Simulation summary

| Compound | Symmetry | Case | Theory | Result |
|---|---|---|---|---|
| Al1 Sr5 | No. 155 | on the lattice of Sr5Mg | GGA-PBEsol | directionally averaged bare plasma frequency 1.835 eV; basal-plane Drude plasma energy ħω_p 1.688 eV; Drude ħω_p (c-axis component) 2.099 eV; direction-averaged ρλ 30.22 10⁻¹⁶ Ω m²; in-plane ρλ product 37.05 10⁻¹⁶ Ω m²; ρλ product along [001] 22.08 10⁻¹⁶ Ω m² |
| LiAsN2 | I-42d | - | HSE | effective mass of electrons 0.42 m_0 |